DFT results

Crystal	Functional	Remark	Result
isolated Ta adatom on Cu(100) under 3% biaxial tensile strain	transition-state theory on PBEsol with r2SCAN+rVV10's prefactor	not checked against measurements; the adatom is metastable, as it's lower once it enters or rearranges the surface; functionals disagree on its spin; the prefactor is assumed, and may be tenfold off	Γ_ex per path for adatom exchange with a surface atom at 25 °C 4.9e+08 s⁻¹; Γ_ex per path for adatom exchange with a surface atom at 100 °C 2.7e+09 s⁻¹; Γ_ex per path for adatom exchange with a surface atom at 250 °C 1.9e+10 s⁻¹; Γ_ex per path for adatom exchange with a surface atom at 400 °C 5.5e+10 s⁻¹
single niobium atom on the (100) face of rhodium	transition-state theory on r2SCAN+rVV10	this method missed its lab check on barriers; the adatom is metastable, as it's lower once it enters or rearranges the surface; the program warned about an electronic state; the prefactor is assumed, and may be tenfold off	Γ_ex per path for adatom exchange with a surface atom at 25 °C 4.7e-08 s⁻¹; Γ_ex per path for adatom exchange with a surface atom at 100 °C 0.00042 s⁻¹; Γ_ex per path for adatom exchange with a surface atom at 250 °C 14 s⁻¹; Γ_ex per path for adatom exchange with a surface atom at 400 °C 4300 s⁻¹
lone Co adatom on the Ga-alloyed Mo(110) surface, with Ga in 25% of top-layer sites	transition-state theory on PBEsol with r2SCAN+rVV10's prefactor	not checked against measurements; the added element's arrangement is assumed; the prefactor is assumed, and may be tenfold off	Γ_ex per path for adatom exchange with a surface atom at 25 °C 18 s⁻¹; Γ_ex per path for adatom exchange with a surface atom at 100 °C 2900 s⁻¹; Γ_ex per path for adatom exchange with a surface atom at 250 °C 960000 s⁻¹; Γ_ex per path for adatom exchange with a surface atom at 400 °C 2.4e+07 s⁻¹
a single Ge adatom on Mg(0001)	transition-state theory on PBEsol with r2SCAN+rVV10's prefactor	the same calculation in r2SCAN+rVV10 missed its lab check on barriers; the prefactor is assumed, and may be tenfold off	Γ_ex per path for adatom exchange with a surface atom at 25 °C 1.9e+06 s⁻¹; Γ_ex per path for adatom exchange with a surface atom at 100 °C 3.2e+07 s⁻¹; Γ_ex per path for adatom exchange with a surface atom at 250 °C 8.2e+08 s⁻¹; Γ_ex per path for adatom exchange with a surface atom at 400 °C 5e+09 s⁻¹
lone W adatom on the Au-alloyed Ru(0001) surface, with Au in 25% of top-layer sites	transition-state theory on r2SCAN+rVV10	not checked against measurements; the program warned about an electronic state; the slab's magnetism may be an artefact; the added element's arrangement is assumed; the prefactor is assumed, and may be tenfold off	Γ_ex per path for adatom exchange with a surface atom at 25 °C 1.7e-26 s⁻¹; Γ_ex per path for adatom exchange with a surface atom at 100 °C 7.8e-19 s⁻¹; Γ_ex per path for adatom exchange with a surface atom at 250 °C 4.3e-10 s⁻¹; Γ_ex per path for adatom exchange with a surface atom at 400 °C 3e-05 s⁻¹
a single Al adatom on Pd(100)	transition-state theory on PBEsol	the same calculation in r2SCAN+rVV10 missed its lab check on barriers; the prefactor is assumed, and may be tenfold off	Γ_ex per path for adatom exchange with a surface atom at 25 °C 180 s⁻¹; Γ_ex per path for adatom exchange with a surface atom at 100 °C 25000 s⁻¹; Γ_ex per path for adatom exchange with a surface atom at 250 °C 6.9e+06 s⁻¹; Γ_ex per path for adatom exchange with a surface atom at 400 °C 1.6e+08 s⁻¹
single platinum atom on the (100) face of silver	transition-state theory on r2SCAN+rVV10	this method missed its lab check on barriers; the prefactor is assumed, and may be tenfold off	Γ_ex per path for adatom exchange with a surface atom at 25 °C 48000 s⁻¹; Γ_ex per path for adatom exchange with a surface atom at 100 °C 1.7e+06 s⁻¹; Γ_ex per path for adatom exchange with a surface atom at 250 °C 9.9e+07 s⁻¹; Γ_ex per path for adatom exchange with a surface atom at 400 °C 9.5e+08 s⁻¹
single iron atom on the (100) face of tungsten	transition-state theory on RPBE with r2SCAN+rVV10's prefactor	the same calculation in r2SCAN+rVV10 missed its lab check on barriers; the prefactor is assumed, and may be tenfold off	Γ_ex per path for adatom exchange with a surface atom at 25 °C 1.8e-16 s⁻¹; Γ_ex per path for adatom exchange with a surface atom at 100 °C 9.3e-11 s⁻¹; Γ_ex per path for adatom exchange with a surface atom at 250 °C 0.00030 s⁻¹; Γ_ex per path for adatom exchange with a surface atom at 400 °C 1.2 s⁻¹
a single Cr adatom on Au(100)	transition-state theory on RPBE with r2SCAN+rVV10's prefactor	the same calculation in r2SCAN+rVV10 missed its lab check on barriers; the prefactor is assumed, and may be tenfold off; only a scale, as the barrier is under 3 kT	Γ_ex per path for adatom exchange with a surface atom at 400 °C 3e+11 s⁻¹
single rhenium atom on the (111) face of platinum	transition-state theory on r2SCAN+rVV10	this method missed its lab check on barriers; the program warned about an electronic state; the prefactor is assumed, and may be tenfold off	Γ_ex per path for adatom exchange with a surface atom at 25 °C 0.034 s⁻¹; Γ_ex per path for adatom exchange with a surface atom at 100 °C 24 s⁻¹; Γ_ex per path for adatom exchange with a surface atom at 250 °C 43000 s⁻¹; Γ_ex per path for adatom exchange with a surface atom at 400 °C 2.8e+06 s⁻¹